Computed values

- W (110), bare, MoCl5 adsorbed on a full inhibitor layer of benzoic acid (bound by PhCOOH → C7H5O2* + ½ H2; 2.0 per nm²), 1.48 nm² cell: r²SCAN+rVV10 (remark: not checked against measurements; the inhibitors move aside, over an unknown barrier) molecular E_ads, negative for exothermic adsorption -1.92 eV
- amorphous SiO2 surface with an OH density of 4.1 nm⁻², reaction O-[C3H9Si]* + Ir(MeCp)(chd) → O-Ir(chd)* + [C3H9Si]MeCp (Ir(MeCp)(chd) = (1,3-cyclohexadiene)(methylcyclopentadienyl)iridium) at a full inhibitor layer of (dimethylamino)trimethylsilane (bound by SiMe3(NMe2) + H* → SiC3H9* + C2H7N; 2.8 per nm²), less one molecule per cell,, 1.45 nm² cell: ωB97M-V//r²SCAN+rVV10 (remark: not checked against measurements; from a constrained structure, not a true saddle; one patch of a glass that a learned potential made; the slab has a lower form) apparent activation energy relative to the separated reactants 2.71 eV, transition-state energy relative to the adsorbed state 3.52 eV